Calculated properties

* the reaction Ti(N(CH3)2)3Cp(g) + 1/3 Si3H8(g) → TiSi(s) + 3 CH3NCH2(g) + 5/2 C2H4(g) + 1/3 H2(g): CCSD(T) with measured sublimation enthalpies and rev-vdW-DF2's formation energy of the solid reaction enthalpy at 298 K 3.57 eV
* oxygen vacancy (V_O) close to the interface of SnO(001) with amorphous Al2O3, 1.7 Å into the amorphous Al2O3 from interface 1, total charge 0, reaction: the O vacancy + H2 → 2 H on its cations: r2SCAN+rVV10 + harmonic transition-state theory (remark: one path at one site in one model; only H's modes are counted; no tunnelling; not checked against measurements) kinetic isotope effect on the forward rate, hydrogen over deuterium (at 125 °C) 2.8, kinetic isotope effect on the forward rate, hydrogen over deuterium (at 400 °C) 2.3, kinetic isotope effect on the reverse rate, hydrogen over deuterium (at 125 °C) 2.5, kinetic isotope effect on the reverse rate, hydrogen over deuterium (at 400 °C) 1.8